DFT results

formula; symmetry; system; method; remark; result
H/Si(100)-(2×1) at 1 ML coverage (one H on each dimerized Si); -; "band of the Mo-Cl stretch of Cl bonded to Mo (mixed with the motion of the slab's own bonds; one mode per cell) at the reacting site after the step Si-H* + MoCl5 → Si-MoCl4* + HCl, 1.2 nm² cell"; rev-vdW-DF2; "the product may have lower forms; less sure, as it couples to atoms that were held"; ω_harm 301 cm^-1
α-quartz SiO2; P3221; C on Si's site next to interstitial Na, charge +1, C1 symmetry, local vibrational mode: the 4th highest of 5, in a phonon gap; r²SCAN; its lab check passed, but had no case like this; "harmonic vibrational wavenumber 936 cm^-1; ω_harm (¹²C → ¹³C at the defect's C) 922 cm^-1"